First-principles data

| formula | space group | system | method | remark | result |
|---|---|---|---|---|---|
| InAl2BN4 | P-42m | Ti substituting for In, 1 in 8 | r2SCAN+D3(BJ)-ATM | - | M<sub>tot</sub> per cell 0.926 μ_B; maximum site-projected spin moment 0.047 μ_B |
| Sr<sub>3</sub>Ti<sub>2</sub>SnO<sub>9</sub> | P-3m1, #164 | neutral Sr vacancy defect (VSr) (site 2 of 2), 30-atom supercell | r2SCAN meta-GGA | - | M<sub>tot</sub> per cell 2 μ_B; maximum site-projected spin moment 0.213 μ_B |
| CsAsH | C2/m, #12 | neutral H vacancy defect (VH), 54-atom supercell | r2SCAN+D3(BJ) | - | M<sub>tot</sub> per cell 0.987 μ_B; maximum site-projected spin moment 0.226 μ_B |
| Mg<sub>2</sub>Cd<sub>3</sub>S<sub>5</sub> | Imm2, #44 | neutral Cd vacancy defect (VCd) (site 1 of 2), 30-atom supercell | OFR2 | doubtful: the moment doesn't fit the electron count, so bands are partly filled on this k-mesh | M<sub>tot</sub> per cell 1.667 μ_B; maximum site-projected spin moment 0.242 μ_B |
| Cs<sub>2</sub>GeI<sub>4</sub> | I4/mmm, #139 | neutral antisite I on the Ge sublattice (IGe), 35-atom supercell | DFT (PBEsol) | doubtful | M<sub>tot</sub> per cell 1 μ_B |
| GaAl<sub>4</sub>Sb<sub>5</sub> | I-4, #82 | neutral Cu in an interstitial position (Cu<sub>i</sub>), 30-atom supercell | r2SCAN meta-GGA | doubtful: the moment doesn't fit the electron count, so bands are partly filled on this k-mesh | M<sub>tot</sub> per cell 0.853 μ_B; maximum site-projected spin moment 0.134 μ_B |
| SbVO<sub>4</sub> | I4<sub>1</sub>md, #109 | neutral antisite vanadium on the Sb sublattice, 24-atom supercell | r2SCAN+D3(BJ)-ATM | - | M<sub>tot</sub> per cell 8 μ_B; maximum site-projected spin moment 1.554 μ_B |
| Rb2LiCrBr6 | P-3m1 | Na substituting for Rb, 1 in 6 | r2SCAN meta-GGA | - | M<sub>tot</sub> per cell 9 μ_B; maximum site-projected spin moment 2.955 μ_B |
| ThPbI<sub>6</sub> | P-31c, #163 | Se atom occupying an I lattice site (SeI), 1/24 substitution | N12 | - | M<sub>tot</sub> per cell 1.001 μ_B; maximum site-projected spin moment 0.348 μ_B |
| Na<sub>2</sub>TaVSe<sub>4</sub> | P-6m2, #187 | Te atom occupying a Se lattice site (Te<sub>Se</sub>) (3-fold site), 1/16 substitution | DFT (PBEsol) | - | M<sub>tot</sub> per cell 0.000 μ_B; maximum site-projected spin moment 0.381 μ_B |
| BaNiSe<sub>2</sub>O<sub>8</sub> | R-3, #148 | neutral O self-interstitial (O<sub>i</sub>), 36-atom supercell | r2SCAN+rVV10 | - | M<sub>tot</sub> per cell 6 μ_B; maximum site-projected spin moment 1.706 μ_B |
| MgZn<sub>5</sub>Te<sub>6</sub> | P3m1, #156 | Al atom occupying a Zn lattice site (AlZn) (site 2 of 5), 1/15 substitution | DFT-LDA | doubtful | M<sub>tot</sub> per cell 0.000 μ_B; maximum site-projected spin moment 0.000 μ_B |
| CuCrGeS<sub>4</sub> | C2/m, #12 | neutral Ge vacancy defect (VGe), 28-atom supercell | r2SCAN+rVV10 | doubtful: the moment doesn't fit the electron count, so bands are partly filled on this k-mesh | M<sub>tot</sub> per cell 0.672 μ_B; maximum site-projected spin moment 2.548 μ_B |
| MgY<sub>2</sub>O<sub>4</sub> | Imma, #74 | neutral Mg vacancy defect (VMg), 28-atom supercell | BEEF-vdW | - | M<sub>tot</sub> per cell 2 μ_B; maximum site-projected spin moment 0.386 μ_B |
| pilsenite (Bi<sub>4</sub>Te<sub>3</sub>) | R-3m, #166 | Ti atom occupying a Bi lattice site (TiBi) (3-fold site), 1/16 substitution | DFT-LDA | doubtful: the moment doesn't fit the electron count, so bands are partly filled on this k-mesh | M<sub>tot</sub> per cell 0.792 μ_B; maximum site-projected spin moment 0.671 μ_B |
| Al<sub>7</sub>P<sub>2</sub>AsSb<sub>4</sub> | R3m, #160 | Si atom occupying a Sb lattice site (SiSb) (site 1 of 4), 1/16 substitution | r2SCAN+D3(BJ) | doubtful: the moment doesn't fit the electron count, so bands are partly filled on this k-mesh | M<sub>tot</sub> per cell 0.553 μ_B; maximum site-projected spin moment 0.051 μ_B |
| TiV<sub>2</sub>MoO<sub>6</sub> | R3, #146 | Sc atom occupying a Ti lattice site (Sc<sub>Ti</sub>), 1/4 substitution | r2SCAN meta-GGA | doubtful | M<sub>tot</sub> per cell 7 μ_B; maximum site-projected spin moment 2.028 μ_B |
| tetragonal SrHfO<sub>3</sub> | - | Na atom occupying a Sr lattice site (NaSr), 1/6 substitution | r2SCAN meta-GGA | - | M<sub>tot</sub> per cell 1 μ_B; maximum site-projected spin moment 0.096 μ_B |
| chalcopyrite CuBSe<sub>2</sub> | - | Al atom occupying a Cu lattice site (AlCu), 1/10 substitution | r2SCAN meta-GGA | - | M<sub>tot</sub> per cell 1.926 μ_B; maximum site-projected spin moment 0.309 μ_B |
| 24R-SiC | R3m, #160 | Re atom occupying a Si lattice site (ReSi) (site 6 of 8), x_Re = 12.5% | r2SCAN meta-GGA | doubtful: the moment doesn't fit the electron count, so bands are partly filled on this k-mesh | M<sub>tot</sub> per cell 0.826 μ_B; maximum site-projected spin moment 0.369 μ_B |
| Ca<sub>3</sub>ZnMnO<sub>6</sub> | R-3c, #167 | Mg atom occupying a Zn lattice site (MgZn), 1/4 substitution | DFT (PBEsol) | not the ground state | M<sub>tot</sub> per cell 12 μ_B; maximum site-projected spin moment 2.472 μ_B |
| La<sub>2</sub>TeH<sub>4</sub> | R-3m, #166 | P atom occupying a Te lattice site (PTe), x_P = 14.3% | DFT (PBEsol) | doubtful | M<sub>tot</sub> per cell 0.423 μ_B; maximum site-projected spin moment 0.193 μ_B |
| orthorhombic CaZrO<sub>3</sub> | - | Si atom occupying an O lattice site (SiO) (3-fold site), 1/24 substitution | OFR2 | - | M<sub>tot</sub> per cell 2 μ_B; maximum site-projected spin moment 0.478 μ_B |
| Sr2SnO4 | P42/ncm | Ag substituting for Sr, 1 in 8 | r2SCAN meta-GGA | - | M<sub>tot</sub> per cell 1 μ_B; maximum site-projected spin moment 0.310 μ_B |
| MnIn<sub>2</sub>GeO<sub>6</sub> | R3, #146 | neutral antisite In on the Mn sublattice (InMn), 40-atom supercell | r2SCAN meta-GGA | doubtful: the moment doesn't fit the electron count, so bands are partly filled on this k-mesh | M<sub>tot</sub> per cell 14.99 μ_B; maximum site-projected spin moment 4.277 μ_B |
| CdMn<sub>2</sub>Br<sub>6</sub> | - | neutral Cd vacancy defect (VCd) in a sheet, 36-atom supercell | DFT (PBEsol) | - | M<sub>tot</sub> per cell 38 μ_B; maximum site-projected spin moment 4.377 μ_B |
| Mg<sub>2</sub>ZnO<sub>3</sub> | P4<sub>2</sub>/mmc, #131 | Li atom occupying a Zn lattice site (LiZn), 1/4 substitution | r2SCAN meta-GGA | - | M<sub>tot</sub> per cell 1 μ_B; maximum site-projected spin moment 0.132 μ_B |
| W<sub>4</sub>MoO<sub>12</sub> | I4/mmm, #139 | neutral O self-interstitial (O<sub>i</sub>), 34-atom supercell | DFT (PBEsol) | doubtful | M<sub>tot</sub> per cell 2.926 μ_B |
| CdZn<sub>5</sub>SSe<sub>5</sub> | Cm, #8 | neutral Zn vacancy defect (VZn) (site 2 of 5), 36-atom supercell | DD-r2SCANH | doubtful: the k-mesh, or the interpolation on it, may be too coarse | M<sub>tot</sub> per cell 2 μ_B; maximum site-projected spin moment 0.237 μ_B |
| chalcopyrite CdGeP<sub>2</sub> | I-42d, #122 | vanadium atom occupying a Cd lattice site, x_V = 10% | r2SCAN meta-GGA | - | M<sub>tot</sub> per cell 3 μ_B; maximum site-projected spin moment 2.254 μ_B |
| CuBiO<sub>2</sub> | P-1, #2 | Ni atom occupying a Cu lattice site (NiCu) (site 2 of 2), 1/6 substitution | r2SCAN+rVV10 | - | M<sub>tot</sub> per cell 1 μ_B; maximum site-projected spin moment 0.923 μ_B |
| Cd<sub>2</sub>SeTe | Pmc2<sub>1</sub>, #26 | Sb atom occupying a Se lattice site (SbSe), 1/8 substitution | r2SCAN meta-GGA | - | M<sub>tot</sub> per cell 1 μ_B; maximum site-projected spin moment 0.291 μ_B |